First-principles data

Crystal	Case	Theory	Remark	Result
P42/nmc-phase HfO2 whose cation sites are 6.25% Sc and whose O sites are 1.56% vacant, the vacancies compensating the dopant	Hf30Sc2O63 SQS supercell, one configuration, matched to the polar phase's (111) plane at -2% biaxial strain, own lowest-energy orientation	r2SCAN+rVV10	the tetragonal cell is distorted, and is tetragonal only on average	effective CN of Sc 6.3; average bond length lav of Sc 2.156 Å; average bond length lav of Hf 2.126 Å
tetragonal (P42/nmc) ZrO2 with Sc on 12.5% of the cation sites and compensating vacancies on 3.12% of the O sites	clamped to the polar phase's (111) plane at +2% biaxial strain, in its own lowest orientation, one quasi-random Zr28Sc4O62 cell	r2SCAN+rVV10	the tetragonal cell is distorted, and is tetragonal only on average	effective CN of Sc 6.0; average bond length lav of Sc 2.142 Å; effective CN of Zr 6.6; average bond length lav of Zr 2.151 Å; effective CN of O 3.4; average bond length lav of O 2.152 Å